1. trigonal TiSiC2 (11-20) surface (space group P3m1), 9.7 Å thick layer: GGA-PBE (remark: doubtful: it includes the strain energy of another functional's geometry) specific surface energy 1.89 J m⁻²
2. B1 ScN (001) surface, 4.5 Å thick layer: GGA-PBE computed band gap 0.51 eV; vs observed: bulk ScN (Fm-3m): band gap = 0.9 eV
3. rhombohedral Cr2S3 (space group R-3): DFT-LDA lattice parameter a 5.673 Å, unit-cell edge length c 15.96 Å; vs observed: a = 5.939, c = 16.65 Å (rhombohedral)
4. L11 PtCu (11-20) surface, 5.5 Å thick layer: GGA-PBE specific surface energy 1.85 J m⁻²
5. cubic NiPdSi (110) surface (space group F-43m), 3.9 Å thick layer: GGA-PBE WF 4.93 eV
6. orthorhombic PtGe2 (space group Pnnm), neutral V_Pt, supercell size: 24 atoms, chemical potential limit: Ge-rich: WC (remark: doubtful: it includes the strain energy of another functional's geometry) defect formation energy 1.24 eV
7. PdNiGeSi (space group Pmc21), (010) surface, 5.9 Å film: GGA-PBEsol specific surface energy 1.83 J m⁻²
8. orthorhombic MgSiN2 (100) surface, 13.2 Å thick layer: HSE06@PBE IP 5.73 eV
9. rhombohedral RuNi (space group R-3m): GGA-PBE lattice parameter a 2.620 Å, unit-cell edge length c 12.60 Å, density 10.62 g/cm^3, mean nearest-neighbor separation 2.588 Å, shortest interatomic distance 2.588 Å
10. chalcopyrite CuGaTe2, Sb_Te, 1 out of 16: r²SCAN substitution energy E_sub 0.88 eV
11. trigonal InGaNAs (11-20) surface (space group P3m1), 7.4 Å thick layer: GGA-PBE computed minimum direct band gap 0.545 eV
12. tetragonal Fe2As (100) surface (space group P4/nmm), 3.7 Å thick layer: MACE-MPA-0 (machine-learned potential) specific surface energy 1.12 J m⁻²